Within r²SCAN+rVV10, hexafluorobutadiene adsorbed on Si0.5Ge0.5(100)-(2×1), with one Cl on each dimer atom (coverage 0.82 per nm², intact) (remark: one random arrangement of the alloy) is found to have a shortest nonbonded distance from adsorbate C to surface Cl of 3.31 Å.